Calculated properties

Within r²SCAN+rVV10, a CuPd(110)/BaO-terminated BaSnO3(001) stack is found to have a spacing of 2.42 Å. an Ag(001)/BaO(001) stack was studied in r²SCAN+rVV10, where its spacing equals 2.82 Å. an In(101)/CaWO4(001) stack was studied in r²SCAN+rVV10, where its spacing equals 2.81 Å. Within r²SCAN+rVV10, Mo(110) on YAlO3(100) (orthorhombic perovskite structure) is found to have a spacing of 1.86 Å. a W(110)/Mo-terminated MoB2(0001) stack was studied in r²SCAN+rVV10, where its spacing equals 2.27 Å. Within r²SCAN+rVV10, an Au(111)/BaO(001) stack is found to have a spacing of 2.92 Å. a Sb(0001)/Nb2O5(111) stack was studied in r²SCAN+rVV10, where its spacing equals 2.46 Å. Within r²SCAN+rVV10, a Ni(001)/SrO-terminated SrTiO3(001) stack is found to have a spacing of 2.29 Å.